Simulation summary

Compound & Space group & Case & Theory & Remark & Surface energy γ [J m⁻²] \\
\hline
ScAlGe & P4/nmm & (100) surface, 3.9 Å film & r2SCAN+SOC & - & 1.27 \\
Ta$_{5}$Rh$_{4}$Pd(101) surface & No. 123 & 11.2-Å-thick slab & r2SCAN & - & 2.73 \\
Li$_{2}$ZnSi(0001) surface & No. 194 & 8.1-Å-thick slab & PET-MAD-S 1.6 (machine-learned potential) & - & 0.42 \\
NiSn4 & P4/nbm & (100) surface, 12.5 Å film & r2SCAN & doubtful & 0.70 \\